DFT results

monoclinic AcYTl2Se4 (P2/m), neutral Y-on-Tl antisite (site 1 of 2), 32-atom cell / DFT-PBEsol / net spin magnetization integrated over the cell: 0.017 Bohr magnetons / largest local spin magnetic moment μ_spin: 0.002 Bohr magnetons
zinc blende lithium bromide, Se substituting for Br, 1 in 27 / r2SCAN+rVV10 / net spin magnetization integrated over the cell: 1 Bohr magnetons / largest local spin magnetic moment μ_spin: 0.560 Bohr magnetons
CsYIn2Br6 (R3), neutral In vacancy (site 2 of 2), 30-atom cell / r2SCAN+D3(BJ) / net spin magnetization integrated over the cell: 1 Bohr magnetons / largest local spin magnetic moment μ_spin: 0.378 Bohr magnetons
In2Ga5AlP8 (P3m1), neutral In vacancy (site 1 of 2), 48-atom cell / DFT-r2SCAN (remark: doubtful) / net spin magnetization integrated over the cell: 0.249 Bohr magnetons / largest local spin magnetic moment μ_spin: 0.076 Bohr magnetons